Calculated properties

transition-state theory on rev-vdW-DF2//r²SCAN+rVV10 (no better than guessing on published processes) gives the initial uptake of WF6 with no inhibitor on disordered RuO2 layer on Ru(0001), with 3.8 OH per nm² (a model of ruthenium's native oxide) versus amorphous SiO2 with 4.1 OH per nm² (precursor partial pressure 10 Pa) (remark: this method missed its lab check on sticking probabilities; first steps on ideal surfaces, not a film's selectivity; one patch of a glass that a learned potential made; the limits are for a further step that takes 1 s or no time; the slab has a lower form; this approach missed its lab check on selectivity; uptake on oxidised Ru may be too low) a lower limit of log10 of the uptake rate on oxidised Ru over that on SiO2 (250 °C) of 2.9, a lower limit of log10 of the uptake rate on oxidised Ru over that on SiO2 (400 °C) of 2.2, a lower limit of log10 of the uptake rate on oxidised Ru over that on SiO2 (550 °C) of 2.0, a upper limit of log10 of the uptake rate on oxidised Ru over that on SiO2 (250 °C) of 5.3, a upper limit of log10 of the uptake rate on oxidised Ru over that on SiO2 (400 °C) of 4.3 and a upper limit of log10 of the uptake rate on oxidised Ru over that on SiO2 (550 °C) of 3.7.